{"compound": "Zr2Ti3N5", "space_group": "R-3m", "system": "at 4.5 GPa", "method": "PBE", "computed bandgap [eV]": 0.00}
{"compound": "AuSn3", "space_group": "I4/mmm", "method": "WC", "remark": "doubtful", "Fermi velocity averaged over the Fermi surface [10⁵ m/s]": 10.11}
{"compound": "ordered Ta0.125Nb0.875N", "space_group": "Pmm2", "system": "+1.5% uniaxial strain along [010]", "method": "r2SCAN", "longest center-to-vertex distance in the Ta coordination polyhedron [Å]": 2.212, "mean transverse strain ε_trans [%]": -0.280}
{"compound": "Ge3 Si2 Zr1", "space_group": "I-4m2", "method": "LDA", "formation energy [eV per atom]": 0.25}
{"compound": "Ga1 O6 Sr2 Ta1", "space_group": "I4/m", "system": "+1% biaxial strain in the (001) plane, other dimensions held", "method": "HSE06@PBE", "computed Eg^dir [eV]": 5.865}
{"compound": "As4 Mo1 Nb1", "space_group": "Cm", "system": "-1.2% uniaxial strain along [010]", "method": "SCAN", "computed bandgap [eV]": 0.00}
{"compound": "ordered ZnS0.5Se0.5", "space_group": "P3m1", "method": "GW (G0W0@PBEsol)", "computed Eg^dir [eV]": 2.608}
{"compound": "ordered Hf0.25Zr0.75O2", "space_group": "P-4m2", "method": "HSE06@PBE", "computed bandgap [eV]": 6.14}